Q: What does vdW-DF2 give for a (010) slab of Pd5Se (C2/m) (6.5 Å slab)?
A: The density of states within about 0.2 eV of the Fermi level is 0.888 states/eV per atom.

Task: estimate the r²SCAN result for the (001) surface of CoPtSi2 (P21) (14.1 Å film).
Answer: density of states within about 0.2 eV of the Fermi level 0.304 states/eV per atom